Calculated properties

[r²SCAN] yttrium scandium aluminum nitride YScAl2N4 [R3m], biaxial ε∥ = -2.4%, (10-10) plane: out-of-plane strain ε⊥ for the (10-10) orientation = 1.762 %
[GW (G0W0 from HSE06)] wolframite-type GaTaO4 [P2/c], biaxial ε∥ = +2.4%, (001) plane: calculated minimum direct energy gap = 5.865 eV
[GGA-PBEsol] molybdenum arsenide MoAs2 [C2/m], C2 before optimization: calculated band gap = 0.0 eV [measured: band gap = 0 eV (a metal, no gap)]
[PET-OMat-S (machine-learned potential)] ordered Mg0.5Zn0.5Se [R3m]: enthalpy of formation = -1.0 eV atom⁻¹